Simulation summary

[r²SCAN] TbCuPb (P63mc): absorption of a small sphere in water (400 to 700 nm) = 13 μm²/μm³, absorption of a small sphere in water (700 to 1350 nm) = 2.7 μm²/μm³
[r2SCAN+U shifted to the HSE06 gap] Sr3MnSi2O8 (P-3m1): refractive index at long wavelengths = 1.75, electronic permittivity = 3.08, refractive index at 589 nm = 1.77, birefringence at long wavelengths = 0.042, birefringence at 589 nm = 0.043, Abbe number = 56
[r²SCAN] Ni5Pt3 (Cmmm): volume = 12.6 Å³ per atom
[HSE] NaAc2WO6 (R-3): calculated least direct gap = 1.82 eV